## wurtzite BP (P6_3mc), +2.25% biaxial strain in the (11-20) plane, other dimensions held
WC results
E_strain: 16.26 meV per atom
mean in-plane normal stress in the tension-positive convention: 9.308 GPa